First-principles data

Compound	Space group	Case	Functional	Result
rock-salt PbSe	Fm-3m, #225	-	Boltzmann equation in the hybrid HSE06	mean width of the phonons, as a share of their frequency, at 300 K by the Boltzmann equation in HSE06 14.73 %
CaV2(PO4)2F2	C2	temperature: 300	Boltzmann equation in the hybrid HSE06	mean width of the phonons, as a share of their frequency, at 300 K by the Boltzmann equation in HSE06 6.96 %; share of the lattice thermal conductivity that is tunnelling between modes at 300 K by the Boltzmann equation in HSE06 35.28 %
AgMn4Se8Zn	F-43m, #216	temperature: 300	Boltzmann equation in the hybrid HSE06	mean width of the phonons, as a share of their frequency, at 300 K by the Boltzmann equation in HSE06 3.23 %
CuFeO3	R-3, #148	temperature: 300	Boltzmann equation in the hybrid HSE06	mean width of the phonons, as a share of their frequency, at 300 K by the Boltzmann equation in HSE06 1.42 %; share of the lattice thermal conductivity that is tunnelling between modes at 300 K by the Boltzmann equation in HSE06 2.43 %
In2Te	P-3m1, #164	-	Boltzmann equation in the hybrid HSE06	mean width of the phonons, as a share of their frequency, at 300 K by the Boltzmann equation in HSE06 9.05 %
α-Cu3V2O8	P-1	temperature: 300	Boltzmann equation in the hybrid HSE06	mean width of the phonons, as a share of their frequency, at 300 K by the Boltzmann equation in HSE06 1.79 %; share of the lattice thermal conductivity that is tunnelling between modes at 300 K by the Boltzmann equation in HSE06 4.88 %
F4Li2V	Imma, #74	temperature: 300	Boltzmann equation in the hybrid HSE06	mean width of the phonons, as a share of their frequency, at 300 K by the Boltzmann equation in HSE06 6.33 %; share of the lattice thermal conductivity that is tunnelling between modes at 300 K by the Boltzmann equation in HSE06 14.65 %
perovskite KO3U	-	temperature: 300	Boltzmann equation in the hybrid HSE06	mean width of the phonons, as a share of their frequency, at 300 K by the Boltzmann equation in HSE06 3.59 %; share of the lattice thermal conductivity that is tunnelling between modes at 300 K by the Boltzmann equation in HSE06 5.56 %
orthorhombic perovskite CaMnO3	-	temperature: 300	Boltzmann equation in the hybrid HSE06	mean width of the phonons, as a share of their frequency, at 300 K by the Boltzmann equation in HSE06 1.69 %; share of the lattice thermal conductivity that is tunnelling between modes at 300 K by the Boltzmann equation in HSE06 8.45 %
Bi2OSr4	I4mm, #107	-	Boltzmann equation in the hybrid HSE06	mean width of the phonons, as a share of their frequency, at 300 K by the Boltzmann equation in HSE06 9.52 %
CaO12Ta4V	P1, #1	temperature: 300	Boltzmann equation in the hybrid HSE06	mean width of the phonons, as a share of their frequency, at 300 K by the Boltzmann equation in HSE06 2.97 %; share of the lattice thermal conductivity that is tunnelling between modes at 300 K by the Boltzmann equation in HSE06 16.45 %
CuOSeY	P4/nmm, #129	-	Boltzmann equation in the hybrid HSE06	mean width of the phonons, as a share of their frequency, at 300 K by the Boltzmann equation in HSE06 8.83 %
CrF4Na2	P21/c, #14	-	Boltzmann equation in the hybrid HSE06	mean width of the phonons, as a share of their frequency, at 300 K by the Boltzmann equation in HSE06 8.93 %
α-NaVO3	C2/c	temperature: 300	Boltzmann equation in the hybrid HSE06	mean width of the phonons, as a share of their frequency, at 300 K by the Boltzmann equation in HSE06 8.46 %
GeSc2Se	I41/amd, #141	temperature: 300, grain: 20	Boltzmann equation in the hybrid HSE06	mean width of the phonons, as a share of their frequency, at 300 K by the Boltzmann equation in HSE06 0.56 %; share of the lattice thermal conductivity that is tunnelling between modes at 300 K by the Boltzmann equation in HSE06 2.35 %
B2O6Sr3	R-3c, #167	temperature: 300	Boltzmann equation in the hybrid HSE06	mean width of the phonons, as a share of their frequency, at 300 K by the Boltzmann equation in HSE06 8.46 %
AsLiMgO4	Pnma, #62	temperature: 300	Boltzmann equation in the hybrid HSE06	mean width of the phonons, as a share of their frequency, at 300 K by the Boltzmann equation in HSE06 9.05 %
Mg4O5V	C2/m, #12	temperature: 300	Boltzmann equation in the hybrid HSE06	mean width of the phonons, as a share of their frequency, at 300 K by the Boltzmann equation in HSE06 0.75 %; share of the lattice thermal conductivity that is tunnelling between modes at 300 K by the Boltzmann equation in HSE06 2.05 %
La2O5Zn2	Pnma, #62	-	Boltzmann equation in the hybrid HSE06	mean width of the phonons, as a share of their frequency, at 300 K by the Boltzmann equation in HSE06 10.15 %
CuGd3O6	P-1, #2	temperature: 300	Boltzmann equation in the hybrid HSE06	mean width of the phonons, as a share of their frequency, at 300 K by the Boltzmann equation in HSE06 2.69 %; share of the lattice thermal conductivity that is tunnelling between modes at 300 K by the Boltzmann equation in HSE06 13.24 %
MnO4W	P2/c, #13	temperature: 300	Boltzmann equation in the hybrid HSE06	mean width of the phonons, as a share of their frequency, at 300 K by the Boltzmann equation in HSE06 2.21 %; share of the lattice thermal conductivity that is tunnelling between modes at 300 K by the Boltzmann equation in HSE06 7.06 %
NiO6SeZn2	R3, #146	temperature: 300, grain: 20	Boltzmann equation in the hybrid HSE06	mean width of the phonons, as a share of their frequency, at 300 K by the Boltzmann equation in HSE06 2.49 %; share of the lattice thermal conductivity that is tunnelling between modes at 300 K by the Boltzmann equation in HSE06 6.88 %
GeLi2O4Pb	I-42m, #121	temperature: 300	Boltzmann equation in the hybrid HSE06	mean width of the phonons, as a share of their frequency, at 300 K by the Boltzmann equation in HSE06 8.50 %